{"compound": "GaAlP₂", "space_group": "P4̄m2, tetragonal", "method": "r²SCAN", "remark": "signs depend on the cell's orientation", "r13^ion [pm/V]": -0.45, "r51^ion [pm/V]": -0.53}